Simulation summary

| Formula | System | Method | Remark | Al 2p3/2 binding energy (referenced to the vacuum level of the adsorbate-free surface, calibrated to one measured line) [eV] |
|---|---|---|---|---|
| pristine α-Al2O3(0001) | surface Al atom (bonded to 3 O, and to I of the adsorbate; 0.4 Å above the adsorbate-free surface's top heavy atom; one of 3 alike) beside reacted TiI4 (split into I3Ti (on Al and O) and I (on Al)), coverage 0.73 × 10¹⁴ cm⁻² | r²SCAN ΔSCF on r²SCAN+rVV10 geometries | its lab check passed, but had no case like this; its calibration, in a metal, may not carry over; other products may be lower | 78.98 |